Calculated properties

BEEF-vdW gives Mn2Fe7Co in P1 a net magnetization of 1.92 μB per atom.

DFT (r2SCAN) predicts that the (100) surface plane of iron platinum in C2/m (thickness t = 13.0 Å) has a net magnetization of 1.78 μB per atom.

DFT (r2SCAN) predicts that the (11-20) surface plane of CsYMnBr₆ in P312 (thickness t = 14.0 Å) has a net magnetization of 0.56 μB per atom.

hybrid DFT (HSE06) gives the (001) surface plane of perovskite YVO₃ in Pnma (thickness t = 10.4 Å) a net magnetization of 0.40 μB per atom.

r2SCAN+D3(BJ) predicts that VPdTe₄ in Cm has a net magnetization of 0.18 μB per atom.

DFT (r2SCAN) predicts that Ti₃IrCo₂ in P4/mmm has a net magnetization of 0.43 μB per atom.

vdW-DF2 predicts that the (11-20) surface plane of Mn₂Co₂SiGe in P-6m2 (thickness t = 7.9 Å) has a net magnetization of 0.94 μB per atom.

DFT (PBEsol) gives the (100) surface plane of GdCo₂B₂ in I4/mmm (thickness t = 8.8 Å) a net magnetization of 1.41 μB per atom.

PBEsol+SOC predicts that Sr₂CaRuO₆ in Fm-3m (remark: not the ground state) has a net magnetization of 0.19 μB per atom.

DFT (PBEsol) gives the (110) surface plane of Fe₃CoPt₄ in P4/mmm (thickness t = 5.7 Å) a net magnetization of 1.59 μB per atom.

MVS gives Mo₃Co in Pm-3n a net magnetization of 0.57 μB per atom.

hybrid DFT (HSE06) gives the (001) surface plane of Tl₂ReCl₂Br₄ in C2/m (thickness t = 11.8 Å) (remark: not the ground state) a net magnetization of 0.33 μB per atom.

DFT (PBEsol) predicts that the (100) surface plane of VNbO₄ in Cmm2 (thickness t = 13.1 Å) has a net magnetization of 0.27 μB per atom.

DFT (r2SCAN) gives Fe₅Pt₃Pd₂ in P4/mmm a net magnetization of 1.77 μB per atom.

DFT (LDA) predicts that the (100) surface plane of Co₂Ni in I4/mmm (thickness t = 4.9 Å) has a net magnetization of 1.36 μB per atom.

DFT (PBEsol) predicts that a (001)-oriented film of thulium (thickness ≈ 8 Å, Y substituted for the outermost Tm) (remark: doubtful) has a net magnetization of 0.04 μB per atom.

DFT (r2SCAN) gives the (100) surface plane of RaMnSbF in P4/nmm (thickness t = 9.0 Å) (remark: not the ground state) a net magnetization of 0.84 μB per atom.

DFT (PBEsol) gives the (110) surface plane of FeNi₅ in Pmmm (thickness t = 8.0 Å) a net magnetization of 0.98 μB per atom.

hybrid DFT (HSE06) gives the (110) surface of Co2ZnGe in P4/mmm (4.0 Å film) a net magnetization of 0.91 μB per atom.

DFT (LDA) gives the (110) surface plane of Rh₂CoAl in Fm-3m (thickness t = 8.3 Å) a net magnetization of 0.73 μB per atom.

DFT (r2SCAN) predicts that FeCo₃Ga₂ in P4/mmm has a net magnetization of 0.87 μB per atom.

DFT (PBEsol) predicts that the (010) surface plane of AgTl₂CrCl₆ in C2/m (thickness t = 13.8 Å) has a net magnetization of 0.30 μB per atom.

DFT (PBEsol) predicts that the (001) surface plane of CrSbSe in P2₁3 (thickness t = 12.6 Å) has a net magnetization of 1.00 μB per atom.

DFT (r2SCAN) predicts that the (11-20) surface of CoPt2Cu in R3m (5.3 Å film) has a net magnetization of 0.65 μB per atom.